When Au2 Zn3 (space group P-3m1, #164) is calculated with GAM, the calculated Eg is 0.00 eV.
We ran HISS on Ga1 Ni2 Pt1 (space group I-4m2, #119) and found that its calculated Eg is 0.00 eV.
When Nb2 S4 Se2 W1 (space group Cm, #8) is calculated with HSE06+D3(BJ), the calculated Eg is 0.00 eV.
When the (100) face of Cd1 S4 Se1 Zn4 (space group I-4m2, #119) (7.8 Å film) is calculated with HISS, the calculated Eg is 3.50 eV.
We ran mBEEF on calcium metatantalate (space group C2/m, #12) and found that its calculated Eg is 4.63 eV. Experimentally, CaTa2O6 (phase not stated) has a band gap of 4.0 eV.
We ran HSE06 on Fe5PtPdNi3 (space group P4mm) and found that its calculated Eg is 0.00 eV.
We ran HSE06 on the (100) face of Au4 In2 Sb1 Sn1 (space group I4/mmm, #139) (8.4 Å film) and found that its calculated Eg is 0.00 eV.
When the (110) face of Ag7 Pt3 (space group Pmm2, #25) (9.2 Å film) is calculated with PBEsol, the calculated Eg is 0.00 eV.